Ru monomer on Cu(100) with a quarter of the first-layer atoms replaced by Ga | transition-state theory on r²SCAN+rVV10 (remark: not checked against measurements; the added element's arrangement is assumed) | rate per path of hopping in the easiest direction (25 °C) 0.0053 s⁻¹ | rate per path of hopping in the easiest direction (100 °C) 5.0 s⁻¹ | rate per path of hopping in the easiest direction (250 °C) 13000 s⁻¹ | rate per path of hopping in the easiest direction (400 °C) 970000 s⁻¹
single Rh adatom on a pseudomorphic Cu monolayer on Rh(111) | transition-state theory on PBEsol (remark: not checked against measurements; the added element's arrangement is assumed; only a scale, as the barrier is under 3 kT) | rate per path of hopping in the easiest direction (250 °C) 2.8e+11 s⁻¹ | rate per path of hopping in the easiest direction (400 °C) 4.8e+11 s⁻¹
a single Ir adatom on Ir(100) | transition-state theory on RPBE with r²SCAN+rVV10's prefactor (remark: the same calculation in r2SCAN+rVV10 missed its lab check on barriers) | rate per path of hopping in the easiest direction (25 °C) 1.7e-06 s⁻¹ | rate per path of hopping in the easiest direction (100 °C) 0.0075 s⁻¹ | rate per path of hopping in the easiest direction (250 °C) 100 s⁻¹ | rate per path of hopping in the easiest direction (400 °C) 20000 s⁻¹
Cu adatom on pseudomorphic 2 ML Rh/Ru(0001) | transition-state theory on RPBE with PBEsol's prefactor (remark: not checked against measurements; the program warned about an electronic state; the added element's arrangement is assumed) | rate per path of hopping in the easiest direction (25 °C) 4.3e+10 s⁻¹ | rate per path of hopping in the easiest direction (100 °C) 9.4e+10 s⁻¹
a single Ru adatom on Ni(111) | transition-state theory on RPBE (remark: the same calculation in r2SCAN+rVV10 missed its lab check on barriers; only a scale, as the barrier is under 3 kT) | rate per path of hopping in the easiest direction (25 °C) 1.1e+11 s⁻¹ | rate per path of hopping in the easiest direction (100 °C) 2e+11 s⁻¹ | rate per path of hopping in the easiest direction (250 °C) 3.9e+11 s⁻¹ | rate per path of hopping in the easiest direction (400 °C) 5.7e+11 s⁻¹
bismuth adatom on molybdenum (110) | transition-state theory on PBEsol with r²SCAN+rVV10's prefactor (remark: the same calculation in r2SCAN+rVV10 missed its lab check on barriers) | rate per path of hopping in the easiest direction (25 °C) 4700 s⁻¹ | rate per path of hopping in the easiest direction (100 °C) 240000 s⁻¹ | rate per path of hopping in the easiest direction (250 °C) 2.1e+07 s⁻¹ | rate per path of hopping in the easiest direction (400 °C) 2.4e+08 s⁻¹
a single W adatom on W(110) with Al in a quarter of its top layer | transition-state theory on PBEsol with r²SCAN+rVV10's prefactor (remark: not checked against measurements; the added element's arrangement is assumed) | rate per path of hopping in the easiest direction (25 °C) 1.1e-19 s⁻¹ | rate per path of hopping in the easiest direction (100 °C) 2.2e-13 s⁻¹ | rate per path of hopping in the easiest direction (250 °C) 3.2e-06 s⁻¹ | rate per path of hopping in the easiest direction (400 °C) 0.030 s⁻¹
single Mo adatom on 1 ML pseudomorphic Ti/Ta(110) | transition-state theory on r²SCAN+rVV10 with PBEsol's prefactor (remark: not checked against measurements; the program warned about an electronic state; the added element's arrangement is assumed) | rate per path of hopping in the easiest direction (25 °C) 1.9e+07 s⁻¹ | rate per path of hopping in the easiest direction (100 °C) 2.3e+08 s⁻¹ | rate per path of hopping in the easiest direction (250 °C) 4e+09 s⁻¹ | rate per path of hopping in the easiest direction (400 °C) 2e+10 s⁻¹
a single Si adatom on Ag(111) | transition-state theory on PBEsol with r²SCAN+rVV10's prefactor (remark: the same calculation in r2SCAN+rVV10 missed its lab check on barriers; only a scale, as the barrier is under 3 kT) | rate per path of hopping in the easiest direction (100 °C) 2e+11 s⁻¹ | rate per path of hopping in the easiest direction (250 °C) 4.5e+11 s⁻¹ | rate per path of hopping in the easiest direction (400 °C) 7.1e+11 s⁻¹
a single Cl adatom on bare cubic TaN(100), distorted | transition-state theory on RPBE with rev-vdW-DF2's prefactor (remark: the same calculation in r2SCAN+rVV10 missed its lab check on barriers; the program warned about an electronic state; a soft, vacancy-free slab, unlike the real crystal) | rate per path of hopping in the easiest direction (25 °C) 240000 s⁻¹ | rate per path of hopping in the easiest direction (100 °C) 6.1e+06 s⁻¹ | rate per path of hopping in the easiest direction (250 °C) 2.4e+08 s⁻¹ | rate per path of hopping in the easiest direction (400 °C) 1.9e+09 s⁻¹
one Mo adatom on 0.25 ML S/Co(0001) | transition-state theory on r²SCAN+rVV10 (remark: not checked against measurements; the added element's arrangement is assumed; the prefactor is assumed, and may be tenfold off) | rate per path of hopping in the easiest direction (25 °C) 0.00097 s⁻¹ | rate per path of hopping in the easiest direction (100 °C) 1.8 s⁻¹ | rate per path of hopping in the easiest direction (250 °C) 11000 s⁻¹ | rate per path of hopping in the easiest direction (400 °C) 1.4e+06 s⁻¹
single platinum adatom on two pseudomorphic layers of Ru on Pt(111) | transition-state theory on PBEsol (remark: not checked against measurements; the added element's arrangement is assumed; the prefactor is assumed, and may be tenfold off) | rate per path of hopping in the easiest direction (25 °C) 71000 s⁻¹ | rate per path of hopping in the easiest direction (100 °C) 3.5e+06 s⁻¹ | rate per path of hopping in the easiest direction (250 °C) 3.2e+08 s⁻¹ | rate per path of hopping in the easiest direction (400 °C) 4.2e+09 s⁻¹
Co_1 on clean AlN(10-10) | transition-state theory on HSE06//r²SCAN+rVV10 with r²SCAN+rVV10's prefactor (remark: the same calculation in r2SCAN+rVV10 missed its lab check on barriers; functionals disagree on its spin) | rate per path of hopping in the easiest direction (25 °C) 17000 s⁻¹ | rate per path of hopping in the easiest direction (100 °C) 740000 s⁻¹ | rate per path of hopping in the easiest direction (250 °C) 5.5e+07 s⁻¹ | rate per path of hopping in the easiest direction (400 °C) 6.1e+08 s⁻¹
single Zn adatom on bare α-quartz SiO2(0001), closed by siloxane bridges | transition-state theory on r²SCAN+rVV10 (remark: this method missed its lab check on barriers; the prefactor is assumed, and may be tenfold off; only a scale, as the barrier is under 3 kT) | rate per path of hopping in the easiest direction (25 °C) 2.9e+12 s⁻¹ | rate per path of hopping in the easiest direction (100 °C) 4.2e+12 s⁻¹ | rate per path of hopping in the easiest direction (250 °C) 7e+12 s⁻¹ | rate per path of hopping in the easiest direction (400 °C) 9.9e+12 s⁻¹
adsorbed Ir monomer on the clean (0001) surface of beta-Si3N4 | transition-state theory on r²SCAN+rVV10 (remark: this method missed its lab check on barriers; the surface is metastable, as it has a lower form) | rate per path of hopping in the easiest direction (25 °C) 1.6e-33 s⁻¹ | rate per path of hopping in the easiest direction (100 °C) 2.1e-24 s⁻¹ | rate per path of hopping in the easiest direction (250 °C) 5.3e-14 s⁻¹ | rate per path of hopping in the easiest direction (400 °C) 3.1e-08 s⁻¹
lone tantalum adatom on the graphene surface | transition-state theory on rev-vdW-DF2 with r²SCAN+rVV10's prefactor (remark: the same calculation in r2SCAN+rVV10 missed its lab check on barriers) | rate per path of hopping in the easiest direction (25 °C) 38 s⁻¹ | rate per path of hopping in the easiest direction (100 °C) 5900 s⁻¹ | rate per path of hopping in the easiest direction (250 °C) 1.9e+06 s⁻¹ | rate per path of hopping in the easiest direction (400 °C) 4.6e+07 s⁻¹
a single Al adatom on Si(111), with one Cl on each top Si atom | transition-state theory on PBEsol with r²SCAN+rVV10's prefactor (remark: the same calculation in r2SCAN+rVV10 missed its lab check on barriers) | rate per path of hopping in the easiest direction (25 °C) 2.1e+09 s⁻¹ | rate per path of hopping in the easiest direction (100 °C) 8.7e+09 s⁻¹ | rate per path of hopping in the easiest direction (250 °C) 4.5e+10 s⁻¹ | rate per path of hopping in the easiest direction (400 °C) 1.1e+11 s⁻¹